First-principles data

methylated a-SiO2 (SiOCH model) with 2.8 Si-CH3 and 1.4 OH per nm², reaction O-H* + Ru(EtCp)2 → O-Ru(EtCp)* + EtCpH (Ru(EtCp)2 = bis(ethylcyclopentadienyl)ruthenium) at a full inhibitor layer of benzoic acid (bound by PhCOOH + OH* → C7H5O2* + H2O; 0.7 per nm²), 1.45 nm² slab cell, gas phase at 10 Pa by transition-state theory on rev-vdW-DF2//r2SCAN+rVV10 (remark: not checked against measurements; one patch of a glass that a learned potential made; the separated products may be too high; the slab may have a lower form; with estimated vibrations) => Arrhenius activation energy for desorption of the gaseous product at 250 °C 1.28 eV, decadic logarithm of the rate constant for release of the gaseous product from the surface in s⁻¹ at 250 °C 6.9